{"compound": "(10-11)-oriented Pd2SnTi2 surface", "space_group": "R-3m", "system": "7.4 Å thick", "method": "PBEsol", "work function [eV]": 3.98}
{"compound": "AlBNP", "space_group": "P3m1", "system": "Zn substituting for B, 1 in 9", "method": "r2SCAN", "remark": "doubtful: the moment doesn't fit the electron count, so bands are partly filled on this k-mesh", "net spin moment of the cell [μB]": 0.553, "largest spin moment on one atom [μB]": 0.044}
{"compound": "TiW7", "space_group": "P4/mmm", "system": "neutral W vacancy (site 4 of 4), 32-atom cell, Ti-rich", "method": "HSE06", "remark": "doubtful: it includes the strain energy of another functional's geometry", "formation energy [eV]": 4.48}
{"compound": "(11-20)-oriented F2TlV surface", "space_group": "R-3m", "system": "8.2 Å thick", "method": "r2SCAN", "remark": "doubtful: the k-mesh, or the interpolation on it, may be too coarse", "density of states within about 0.2 eV of the Fermi level [states/eV per atom]": 0.177}
{"compound": "In4Rh5Zr", "space_group": "P4/mmm", "method": "SOGGA", "remark": "doubtful: it includes the strain energy of another functional's geometry", "formation energy [eV per atom]": -0.53}
{"compound": "(110)-oriented Ag2AlCu surface", "space_group": "P4mm", "system": "8.5 Å thick", "method": "HSE06", "calculated band gap [eV]": 0.00}
{"compound": "Ga2GeNa2Se6", "space_group": "Fdd2", "method": "r2SCAN", "lattice constant a [Å]": 13.23, "lattice constant b [Å]": 23.86, "lattice constant c [Å]": 7.638}
{"compound": "GaAlNAs", "space_group": "P2221", "system": "neutral As vacancy, 32-atom cell, from the pure elements", "method": "PET-MAD-S 1.6 (machine-learned potential)", "formation energy [eV]": -0.09}
{"compound": "(100)-oriented LiNaTe surface", "space_group": "Pnma", "system": "11.4 Å thick", "method": "vdW-DF2", "remark": "doubtful: it includes the strain energy of another functional's geometry", "surface energy [J/m²]": 0.64}
{"compound": "SrPtGa6", "space_group": "P4/mmm", "method": "MGGAC", "density of states within about 0.4 eV of the Fermi level [states/eV per atom]": 0.264}
{"compound": "(001)-oriented AgSnTe3Y surface", "space_group": "P21/m", "system": "9.4 Å thick", "method": "r2SCAN", "surface energy [J/m²]": 0.27}
{"compound": "Cu4RhTi", "space_group": "F-43m", "system": "point defect Hf(Ti), 1 out of 4", "method": "r2SCAN+SOC", "density of states within about 0.4 eV of the Fermi level [states/eV per atom]": 0.611}
{"compound": "ClSSc", "space_group": "Pmmn", "system": "nanosheet, 1-layer slab", "method": "TASK", "calculated smallest direct gap [eV]": 3.206}
{"compound": "(100)-oriented Al3Ir surface", "space_group": "P42/mnm", "system": "13.1 Å thick", "method": "r2SCAN", "work function [eV]": 4.42}
{"compound": "Hf8Co4SnSb3", "space_group": "Cm", "method": "r2SCAN", "density of states within about 0.4 eV of the Fermi level [states/eV per atom]": 0.620, "energy of mixing from Hf2CoSn and Hf2CoSb in the P21/m structure [meV/atom]": 0.229}
{"compound": "(001)-oriented F6MoNa surface", "space_group": "Fm-3m", "system": "12.5 Å thick", "method": "SCAN+rVV10", "remark": "doubtful: the run may have ended in a false, metastable or unconverged electronic or spin state", "density of states within about 0.2 eV of the Fermi level [states/eV per atom]": 0.355, "spin polarisation near the Fermi level [%]": 100, "largest spin moment on one atom [μB]": 0.921}
{"compound": "AgCu3Hg3Pt", "space_group": "Pmmm", "method": "r2SCAN+SOC", "calculated band gap [eV]": 0.00}
{"compound": "(010)-oriented AgBi2FS3 surface", "space_group": "P21/m", "system": "7.9 Å thick", "method": "r2SCAN+D4", "electron affinity [eV]": 3.99}
{"compound": "BeSe (beryllium selenide)", "space_group": "P4/nmm", "system": "point defect V(Be)^0, calculated in a cell of 64 atoms", "method": "HSE06+D3(BJ)", "calculated widest gap near the Fermi level [eV]": 2.912, "largest spin moment on one atom [μB]": 0.174, "experiment": "undoped BeSe (F-43m): band gap = 4.2 eV"}
{"compound": "Fe2Pd5Pt5", "space_group": "C2/m", "method": "PBEsol+DMFT", "largest lasting moment of a d shell in the paramagnet [μB]": 2.958, "largest instantaneous moment of a d shell [μB]": 3.086}
{"compound": "Ba2CaSr", "space_group": "P4mm", "method": "PBEsol", "remark": "without LO-TO splitting", "highest zone-center phonon [cm⁻¹]": 127}
{"compound": "AlF6Fe", "space_group": "R-3", "method": "r2SCAN", "largest spin moment on one atom [μB]": 4.214}
{"compound": "(11-20)-oriented Hf2N2Zr surface", "space_group": "R3m", "system": "9.6 Å thick", "method": "PBEsol", "density of states within about 0.2 eV of the Fermi level [states/eV per atom]": 0.677}
{"compound": "(110)-oriented AsNV3 surface", "space_group": "Cmcm", "system": "8.8 Å thick", "method": "r2SCAN+D3(BJ)-ATM", "density of states within about 0.2 eV of the Fermi level [states/eV per atom]": 0.772}